DFT results

bare NiAl (110) substrate, surface Ni atom (bonded to 6 Al and 4 Ni, and to C of the adsorbate; 0.1 Å above the adsorbate-free surface's top heavy atom) beside intact adsorbed Co(CO)3(NO), 1.08 nm⁻² coverage; r2SCAN+rVV10; shortest Ni-Al bond distance 2.42 Å; largest bond length d(Ni–Al) 2.66 Å; minimum bond distance r_min(Ni–Ni) 2.77 Å; upper end of the Ni–Ni bond-length range 3.00 Å; Ni–C(ads) bond length 1.89 Å